{"compound": "aqueous half-reaction [SnF(OH)5]²⁻ + 2 H⁺ + 2 e⁻ ⇌ [SnF(OH)3]²⁻ + 2 H2O", "method": "DLPNO-CCSD(T)/CBS//B3LYP-D4 plus ωB97M-V/SMD solvation with no outer waters", "remark": "the same calculation in ωB97M-V/SMD missed its lab check; the method's mean absolute error on like measurements is 0.29 V", "standard reduction potential E° versus the standard hydrogen electrode [V]": -0.19}
{"compound": "aqueous half-reaction [RuO2(H2O)4]²⁺ + 2 H⁺ + 2 e⁻ ⇌ [RuO(H2O)5]²⁺", "method": "ωB97M-V/SMD//B3LYP-D4 with no outer waters", "remark": "this method missed its lab check; the method's mean absolute error on like measurements is 0.49 V", "standard reduction potential E° versus the standard hydrogen electrode [V]": 1.72}
{"compound": "aqueous half-reaction [Co(C2H8N2)(H2O)4]³⁺ + e⁻ ⇌ [Co(C2H8N2)(H2O)4]²⁺", "system": "ligand, in any protonation state: ethylenediamine", "method": "r2SCAN-D4/SMD//B3LYP-D4 with 12 explicit outer waters", "remark": "the method's mean absolute error on like measurements is 0.30 V", "standard reduction potential E° versus the standard hydrogen electrode [V]": 0.43}
{"compound": "aqueous half-reaction [SnCl2(OH)2(H2O)2] + 2 e⁻ ⇌ [SnCl2(OH)2]²⁻ + 2 H2O", "method": "PBE0-D3(BJ)/SMD//B3LYP-D4 with no outer waters and a literature proton hydration energy", "remark": "the same calculation in ωB97M-V/SMD missed its lab check; the method's mean absolute error on like measurements is 0.38 V", "standard reduction potential E° versus the standard hydrogen electrode [V]": -0.15}
{"compound": "aqueous half-reaction [Ce(HO2)(H2O)7]³⁺ + e⁻ ⇌ [Ce(HO2)(H2O)6]²⁺ + H2O", "system": "ligand, in any protonation state: peroxide", "method": "r2SCAN-D4/SMD//B3LYP-D4 with no outer waters and a literature proton hydration energy", "remark": "the same calculation in ωB97M-V/SMD missed its lab check; the method's mean absolute error on like measurements is 0.26 V; Ce's f orbital was held fixed, which can move it by several kJ/mol", "standard reduction potential E° versus the standard hydrogen electrode [V]": 0.79}
{"compound": "aqueous half-reaction [TiCl2(H2O)4]²⁺ + e⁻ ⇌ [TiCl2(H2O)4]⁺", "method": "ωB97M-V/SMD//B3LYP-D4 with no outer waters and a literature proton hydration energy", "remark": "this method missed its lab check; the method's mean absolute error on like measurements is 0.49 V", "standard reduction potential E° versus the standard hydrogen electrode [V]": 1.66}
{"compound": "aqueous half-reaction [Cu(C3H2O4)(H2O)3] + e⁻ ⇌ [Cu(C3H2O4)(H2O)2]⁻ + H2O", "system": "ligand, in any protonation state: malonate", "method": "PBE0-D3(BJ)/SMD//B3LYP-D4 with no outer waters and a literature proton hydration energy", "remark": "the same calculation in ωB97M-V/SMD missed its lab check; the method's mean absolute error on like measurements is 0.38 V", "standard reduction potential E° versus the standard hydrogen electrode [V]": -0.16}
{"compound": "aqueous half-reaction [MoOF(OH)2(H2O)2] + H⁺ + e⁻ ⇌ [MoF(OH)3(H2O)2]", "method": "LC-ωPBE-D3(BJ)/SMD//B3LYP-D4 with no outer waters", "remark": "the same calculation in ωB97M-V/SMD missed its lab check; the method's mean absolute error on like measurements is 0.44 V", "standard reduction potential E° versus the standard hydrogen electrode [V]": -0.20}
{"compound": "aqueous half-reaction [Ir(NH3)4(H2O)2]⁴⁺ + e⁻ ⇌ [Ir(NH3)4(H2O)2]³⁺", "method": "ωB97M-V/SMD//B3LYP-D4 with no outer waters and a literature proton hydration energy", "remark": "this method missed its lab check; the method's mean absolute error on like measurements is 0.49 V", "standard reduction potential E° versus the standard hydrogen electrode [V]": 3.12}
{"compound": "the aqueous half-reaction [CuF2(H2O)4] + e⁻ ⇌ [CuF2(H2O)2]⁻ + 2 H2O", "method": "PBE0-D3(BJ)/SMD//B3LYP-D4 with 12 explicit outer waters", "remark": "the method's mean absolute error on like measurements is 0.19 V; a structure keeps a stray imaginary mode", "standard reduction potential E° versus the standard hydrogen electrode [V]": 0.20}
{"compound": "aqueous half-reaction [Ce(OH)(H2O)7]³⁺ + H⁺ + e⁻ ⇌ [Ce(H2O)8]³⁺", "method": "ωB97M-V/C-PCM//B3LYP-D4 with no outer waters", "remark": "the same calculation in ωB97M-V/SMD missed its lab check", "standard reduction potential E° versus the standard hydrogen electrode [V]": 2.28}
{"compound": "the aqueous half-reaction [Pt(OH)4(H2O)2] + 2 e⁻ ⇌ [Pt(OH)4]²⁻ + 2 H2O", "method": "ωB97M-V/SMD//B3LYP-D4 with 12 explicit outer waters plus a DLPNO-CCSD(T) correction found without them", "remark": "the method's mean absolute error on like measurements is 0.09 V", "standard reduction potential E° versus the standard hydrogen electrode [V]": 0.35}